DFT results

| formula | space group | system | expt. | theory | remark | computed band gap [eV] |
|---|---|---|---|---|---|---|
| ScZrCu2Ga2 | P-6m2 | - | - | HSE06 | - | 0.0 |
| orthorhombic ordered Ga0.125Al0.875N | #65 | ε_biax = +1% in the (001) plane | - | HSE06 | - | 4.6 |
| geikielite (magnesium titanate) | - | - | band gap = 3.7 eV (geikielite) | HSE06 | - | 5.4 |
| cubic Nb-Ir-Cu compound NbIrCu4 | #216 | - | - | HSE06 | - | 0.0 |
| tetragonal Mg-Sc-Cu compound Mg2ScCu3 | #123 | - | - | HSE12 | - | 0.0 |
| Cu2In | Fd-3m | - | - | HISS | - | 0.0 |
| hexagonal Mg2LaHgP3 (magnesium lanthanum mercury phosphide) | #194 | ε_[11-20] = +1.2%, uniaxial | - | HSE06 | - | 0.5 |
| rhombohedral Ta2WB6 (tantalum tungsten boride) | #166 | - | - | LDA (VWN) | - | 0.0 |
| tetragonal ordered Cd0.5Hg0.5O | #122 | - | - | PBEsol | - | 0.0 |
| orthorhombic Y2GeO5 (yttrium oxyorthogermanate) | #36 | ε_biax = +1% in the (001) plane | - | HSE06 | - | 3.9 |
| MgIn2GeN4 | I-42m | - | - | HISS+SOC | - | 2.7 |
| Ni2CuAl | P4/mmm | - | - | PBEsol+DMFT | - | 0.0 |
| rhombohedral Pb2HgSn2S5 (lead mercury tin sulfide) | #166 | - | - | r2SCAN | - | 0.3 |
| InAlAsSb | Pmm2 | - | - | B3LYP | - | 0.8 |
| monoclinic CdMg3S2Te2 | #6 | ε_biax = -1.5% in the (001) plane | - | LMBJ | - | 2.1 |
| Cu2CdGeTeSSe2 | Cm | - | - | GW (G₀W₀@HSE06) | - | 0.8 |
| tetragonal Ba2ScO3F | #129 | - | - | SG4 | - | 3.6 |
| monoclinic Ag2CdGeTe2Se2 | #5 | under biaxial strain of +1.5% in the (100) plane, other dimensions fixed | - | evGW0@r2SCAN | - | 0.5 |
| orthorhombic NbMo2CN2 | #38 | - | - | r2SCAN | - | 0.0 |
| WHfTiO6 | P1 | - | - | HSE06 | - | 1.4 |
| B2 RhIn | - | ε_biax = -1% in the (001) plane | - | HSE03 | - | 0.0 |
| tetragonal GeSi5 | #119 | ε_[001] = -1.6%, uniaxial | - | HSE06 | - | 0.9 |
| tetragonal K2NaLiTe2 (potassium sodium lithium telluride) | #115 | - | - | PBEsol | - | 2.2 |
| trigonal RbMgInBr6 (rubidium magnesium indium bromide) | #149 | - | - | B3PW91 | - | 4.3 |
| tetragonal Ag2CdSiSe4 | #121 | ε = +1% along [001], all other strain components zero | - | HSE06 | - | 1.3 |
| monoclinic PbPtO4 (lead platinum oxide) | #10 | - | - | HSE06 | doubtful | 1.2 |
| cubic Mn-Co-Sn compound MnCo2Sn | #225 | ε_[110] = +3%, uniaxial | - | HSE06 | - | 0.0 |
| trigonal In2PBi | #156 | fixed In2PSb cell | - | PBEsol | - | 0.0 |
| tetragonal Rb2AsOF5 | #107 | - | - | PBEsol | - | 3.5 |
| monoclinic Cu-In-Sn compound Cu10InSn | #12 | - | - | HSE12s+SOC | - | 0.0 |
| CrB-type YGe | - | - | band gap = 0 eV (metallic, no gap) | r2SCAN+SOC | - | 0.0 |
| cubic Li2TiF6 (lithium hexafluorotitanate) | #225 | - | - | r2SCAN | - | 5.5 |